Simulation summary

Ni₃Cd₂Ga₂ [I4/mmm, No. 139], (001) slab, spin-restricted | r2SCAN | work function φ 4.02 eV
Ag12Ti5SnS18 [P21] | r2SCAN+rVV10 | ρ 5.43 g/cm^3 | decomposition energy (negative if stable) 16 meV/atom | atomisation energy per atom 4.09 eV atom⁻¹